Simulation summary

## surface reaction SiH4* → SiH3* + H* on silicon-terminated tetragonal MoSi2(112) precovered with 2.4 (CH3)3CN/nm², cell cross-section 1.65 nm^2
harmonic transition-state theory on RPBE//rev-vdW-DF2 results
log10 of the backward rate constant in s⁻¹ (300 °C, per site at unit coverages): -2.4
log10 of the reaction probability per collision from the gas (300 °C, if the layer doesn't block it): -17.0

## gas-phase dissociative ionization e⁻ + W(C2Me2)(CO)5 → W(CO)5⁺ + MeC≡CMe + 2 e⁻, C2Me2: 2-butyne
ωB97M-V//ωB97X-D3(BJ) results
remark: not checked against measurements; far from the other functionals
thermochemical threshold energy at 0 K: 9.29 eV

## MgO [Fm-3m], O monovacancy paired with Ti incorporated on the Mg sublattice, charge +1, spin 1/2, about C2v symmetry, nucleus: Ti with 5 O at 2.01 to 2.13 Å, part of the defect and with the most spin
r2SCAN on HSE06 geometries results
net spin on the atom (in its Voronoi cell): 0.905 electrons

## HfZrO4 [Pc], O monovacancy paired with Mg incorporated on the Hf sublattice, O position, neighbour shell 2 Hf + 1 Zr averaging 2.11 Å, spin moment 0 μB at q = +2, 1 μB at q = +1
DD-r2SCAN results
remark: one charge is never the lowest (negative U); one vibration describes it poorly; from an extrapolated curve; such barriers missed their lab check, and real ones can be far lower
Marcus capture barrier (electron capture at charge +2): 0.10 eV

## fluorine-terminated m-HfO2(001) with a bridging F density of 7.6 nm⁻², surface Hf atom (bonded to 4 O and 2 F, and to O of the adsorbate; 1.0 Å below the adsorbate-free surface's top heavy atom) beside intact adsorbed EtOH, 0.95 nm⁻² coverage
r2SCAN ΔSCF on r2SCAN+rVV10 geometries results
remark: its lab check passed, but had no case like this; one of several forms of this termination; the surface is metastable, as it has a lower form; less sure for a transition metal in a compound
core-level Hf 4f7/2 binding-energy shift (relative to the substrate's own line): 0.12 eV
initial-state part of the Hf 4f7/2 shift (relative to the substrate's own line): -0.18 eV
final-state (screening) part of the Hf 4f7/2 shift (relative to the substrate's own line): 0.30 eV

## Si(100)-p(2×2), bare, with buckled dimers, reaction SiMe3(NHSiMe3) → SiMe3* + NHSiMe3* (dissociative adsorption), slab area 1.18 nm² per cell
rev-vdW-DF2//r2SCAN+rVV10 results
remark: not checked against measurements
adsorption energy before reaction (negative if bound): -1.05 eV
reaction energy (from the separated reactants to the product): -2.44 eV

## one F atom on free-standing graphene with a divacancy rebuilt as three pentagons and three heptagons, at the transition state for passing through
HSE06-D3(BJ) on r2SCAN+rVV10 geometries results
remark: bonds of the sheet break open; the spin state depends on the k-mesh
net spin moment: 1 μB

## the reaction Ni(EtCp)* → Ni* + (EtCp)* on Al-terminated Ni2Al3(10-11)
r2SCAN+rVV10//rev-vdW-DF2 results
remark: this method puts whole depositions too far uphill
reaction energy (each species adsorbed separately): 1.13 eV

## gaseous SrMe2, name: dimethylstrontium
G0W0@ωB97X-D3(BJ)//ωB97X-D3(BJ) results
remark: not checked against measurements
binding energy of occupied level 2 (counted from the highest, with levels of like energy grouped): 7.8 eV
binding energy of occupied level 3 (counted from the highest, with levels of like energy grouped): 11.9 eV
binding energy of occupied level 4 (counted from the highest, with levels of like energy grouped): 19.7 eV

## amorphous As2Se3 network, reaction As-Se + HCl → As-Cl + H-Se of one molecule with one As-Se bond, single typical site: bond length 2.42 Å, As under attack with 3 Se neighbors, departing Se with 2 As neighbors and a bond angle of 100°
PBE0-D3(BJ) on r2SCAN+rVV10 geometries results
remark: the same calculation in r2SCAN+rVV10 missed its lab check on reaction energies; a learned potential made the glass
reaction energy (from the free gas and the empty glass, negative if favourable): 0.18 eV

## Al(iPr-amd)(CH3)2 adsorbate on the Al-terminated (100) surface of NiAl, iPr-amd: N,N'-diisopropylacetamidinate
detailed balance with unit sticking on rev-vdW-DF2 results
remark: this method missed its lab check on binding energies; some starts fell apart, so it may be short-lived
log10 of the desorption rate constant in s⁻¹ (200 °C): -1.8
log10 of the desorption rate constant in s⁻¹ (300 °C): 2.3
log10 of the desorption rate constant in s⁻¹ (400 °C): 5.2

## amorphous indium-gallium oxide (1:1 In:Ga), In atom (bonded to 6 O; to 5 O without the defect; 2.67 Å from the defect) at interstitial H (charge +1; as a hydroxyl; nearest metals In at 2.7 Å, In at 2.7 Å, In at 2.8 Å, Ga at 3.0 Å and Ga at 3.4 Å)
LAK on r2SCAN geometries results
remark: such values missed their lab check, which had only other elements; a learned potential made the glass
quadrupole coupling C_Q of ¹¹⁵In: -273 MHz